| formula | case | method | remark | ²⁷Al isotropic hyperfine coupling constant [MHz] | ²⁷Al dipolar hyperfine coupling b (A∥ = a_iso + 2b) [MHz] |
|---|---|---|---|---|---|
| AlN | Ge–Ti complex (Ge(Al)–Ti(Al)), charge +1, spin 1/2, about Cs symmetry, nucleus: Al with 4 N at 1.87 to 1.90 Å, 3.16 Å from the atom with the most spin, mean of 2 alike | PBEsol on HSE06 geometries | the isotropic part lacks core polarization | 10.5 | 0.94 |